Crystal & Case & Functional & Remark & Areal density of contacts from the film's N to the electrode's Pt [per nm²] & Shortest length of contacts from the film's N to the electrode's Pt [Å] & Mean length of contacts from the film's N to the electrode's Pt [Å] & Areal density of contacts from the film's Sc to the electrode's Pt [per nm²] & Shortest length of contacts from the film's Sc to the electrode's Pt [Å] & Mean length of contacts from the film's Sc to the electrode's Pt [Å] \\
\hline
a shorted capacitor of wurtzite Al0.67Sc0.33N (0001) on Pt(111) and under W(110) & 8 cation planes thick, ordered alloy with zigzag chains of the rarer cation, fcc Pt and bcc W strained to fit the film, abrupt single-domain model, polarized toward the top interface, at the interface that the polarization points away from & r2SCAN+rVV10 & not checked against measurements; an electrode reconstructed & 10.9 & 2.09 & 2.13 & 14.5 & 2.65 & 3.31 \\